{"formula": "MnRuSb6", "sg": "C2/m", "xc": "r2SCAN+rVV10", "Mn spin moment magnitude (with SOC) [μB]": 3.41, "net spin moment with SOC [μB per formula unit]": 3.03}
{"formula": "Ba2GdUO6", "sg": "C2/m", "xc": "r2SCAN+U", "Gd spin moment magnitude (with SOC) [μB]": 6.81, "U spin moment magnitude (with SOC) [μB]": 0.84, "net spin moment with SOC [μB per formula unit]": 7.92}
{"formula": "Ba2UVO6", "sg": "R-3m", "xc": "r2SCAN+U", "U spin moment magnitude (with SOC) [μB]": 0.87, "V spin moment magnitude (with SOC) [μB]": 1.51, "net spin moment with SOC [μB per formula unit]": 2.94}
{"formula": "Tl3YU2Se6", "sg": "C2/m", "xc": "r2SCAN+rVV10", "U spin moment magnitude (with SOC) [μB]": 2.47}